crystal, case, method, remark, result
bare silicon (001) surface with a 2×1 reconstruction, "band of the symmetric Ge-Si stretch of SiH2 bonded to two Ge (one mode per cell) at the reacting site after the step SiH2(g) → SiH2* (at the two atoms of one dimer (bare Ge and bare Ge)), cell area 2.4 nm²", r²SCAN+rVV10, the product may have lower forms, mean length of the stretching bonds 2.343 Å; Cartesian force constant between the bond's two atoms (along the bond) 9.1 eV/Å²
OH-terminated amorphous SiO2 (4.1 OH nm⁻²), "band of the antisymmetric Si-O stretch of O bonded to two Si (one mode per cell) at the reacting site after the step O-H* + SiMe3(OEt) → O-SiMe3* + EtOH, cell area 1.5 nm²", rev-vdW-DF2, "one small patch, and a learned potential made the glass; the product may have lower forms", mean length of the stretching bonds 1.649 Å